crystal & system & method & d_Sn–Si (newly formed bond, final state) [Å] & d_H–Si (newly formed bond, final state) [Å] \\
\hline
otherwise chlorine-covered, 2×1-reconstructed (001) surface of silicon & reaction SnH4(g) → SnH3* + H* (dissociative adsorption) at the two atoms of one dimer (bare Si and bare Si), periodic cell with a 2.36 nm² cross section & r²SCAN+rVV10 & 2.60 & 1.49 \\